| formula | symmetry | system | method | remark | quadrupole coupling eQVzz/h of ⁹Be [MHz] |
|---|---|---|---|---|---|
| 4H-SiC | P63mc | Al on Si's site next to Be on Si's site, 4H polytype, charge -1, spin 1, on the hexagonal site of Si and the hexagonal site of Si, about C1 symmetry, nucleus: Be with 3 C at 1.78 to 1.90 Å, part of the defect, 2.19 Å from the atom with the most spin | PBEsol on HSE06 geometries | the ground state is unsure; the sign means little, as η is near 1 | -1.07 |